Simulation summary

[DFT (PBEsol)] InAl3SbAs3 (space group P3m1): bulk modulus = 62 GPa